First-principles data

[r2SCAN meta-GGA] HfZrO4 [Pc], N on O's site, polar orthorhombic phase, Hf and Zr in alternate (001) planes, charge +1, on the O site with 2 Hf at 2.04 to 2.13 Å and 1 Zr at 2.17 Å, atom: O with 1 N at 1.54 Å, 1 Hf at 2.03 Å and 1 Zr at 2.15 Å, 1.5 Å from the defect: ground-state q_Bader(O) = -0.93 e, Bader charge difference Δq of O (defective minus pristine crystal) = 0.39 e
[r2SCAN meta-GGA] alpha-quartz SiO2 [P3221], interstitial Na, charge +1: average Bader charge of 2 O atoms 3.5 Å from the defect center = -1.63 e, O Bader charge (one atom, 3.6 Å from the defect center) = -1.63 e
[r2SCAN on r2SCAN+rVV10 geometries] amorphous HfO2 with 6.7 OH per nm², surface O atom (bonded to 3 Hf; 3.9 Å below the adsorbate-free surface's top heavy atom) beside intact adsorbed Hf(NMe2)4, coverage 0.84 per nm² (remark: one small patch, and a learned potential made the glass; at best metastable, as a reacted form is lower; a bond of the surface opens): Bader atomic charge q(O) in the electronic ground state = -1.27 e, Bader atomic charge q(O) in the core-hole final state, hole charge counted = -0.78 e
[r2SCAN on r2SCAN+rVV10 geometries] pristine (0001) facet of α-phase Al2O3, surface O atom (bonded to 3 Al, and to Al of the adsorbate; 0.1 Å below the adsorbate-free surface's top heavy atom) beside intact adsorbed AlEt3, surface concentration Γ = 0.73 nm⁻² (remark: at best metastable, as a reacted form is lower): Bader atomic charge q(O) in the electronic ground state = -1.69 e, Bader atomic charge q(O) in the core-hole final state, hole charge counted = -0.98 e
[r2SCAN meta-GGA] baddeleyite (ZrO2), H-C pair (H_i–C_O), q = +1, 3-fold coordinated O site, host O–Zr bond lengths 2.05–2.16 Å: O Bader charge (one atom, 3.6 Å from the defect center) = -1.31 e, Zr Bader charge (one atom, 3.6 Å from the defect center) = 2.66 e, O Bader charge (one atom, 4.2 Å from the defect center) = -1.35 e, O Bader charge (one atom, 4.6 Å from the defect center) = -1.34 e, O Bader charge (one atom, 4.8 Å from the defect center) = -1.35 e
[r2SCAN on r2SCAN+rVV10 geometries] pristine am-InGaZnO4 surface, O atom (bonded to Ru, and to Zn of the surface) of intact adsorbed RuO4, surface concentration Γ = 0.86 nm⁻² (remark: one small patch, and a learned potential made the glass; less sure, as electrons probably drifted into a level that the hole pulls down): Bader atomic charge q(O) in the core-hole final state, hole charge counted = -0.55 e, change in adsorbate Bader electron population from the ground state to the core-hole state (overestimates electron transfer) = 0.64